## GaAsO₃ (R3m)
r2SCAN results
remark: elastically unstable
density: 5.14 g/cm³